DFT results

Task: estimate the r2SCAN+rVV10//rev-vdW-DF2 result for Mo(cyclo[CCHCHCHCHCH])(C6H6) adsorbed on Mo(110) precovered with 11.4 O per nm² (in-plane cell area 1.75 nm²) (remark: the same calculation in rev-vdW-DF2 missed its lab check on clean surfaces; the layer rearranges into a higher form than its reference, and a lower one may exist; the layer has a lower arrangement that the search missed; it binds differently on the clean surface).
Answer: E_ads − E_ads(clean surface), positive if weaker 2.09 eV

Q: What does optB88-vdW//rev-vdW-DF2 give for Ru(tmm)(CO)3 adsorbed on Ru(0001) precovered with 1.9 tmm per nm² (1.59 nm² cell, tmm: trimethylenemethane) (remark: the same calculation in rev-vdW-DF2 missed its lab check on clean surfaces; an adsorbed state may be short-lived)?
A: The E_ads − E_ads(clean surface), positive if weaker is 0.19 eV.